Task: estimate the GGA-PBEsol result for rock-salt AlN co-doped with 12.5 at.% Mg and 4.17 at.% W (cation basis) (stress-free, one quasi-random Al40Mg6W2N48 cell) (remark: the same calculation in r2SCAN+rVV10 missed its lab check).
Answer: total energy relative to the wurtzite structure 97.8 meV per formula unit